Cd$_5$S$_2$Te$_3$(100) surface in Imm2, No. 44 (8.8 Å film) was studied in GAM, where its ionization potential equals 5.51 eV.

Within HSE06+D3(BJ), a 2D sheet of HfZrSe$_2$Te$_2$ in Pm, No. 6 (1 layer) (remark: doubtful: this k-mesh is coarse for a metal) is found to have an ionization potential of 5.10 eV.

Cs$_2$CuAuCl$_6$(100) surface in I4/mmm, No. 139 (10.7 Å film) was studied in r²SCAN, where its ionization potential equals 5.91 eV.

Within MS0, a 2D sheet of CdI2-type VBr$_2$ (1 layer) (remark: not the ground state) is found to have an ionization potential of 5.32 eV.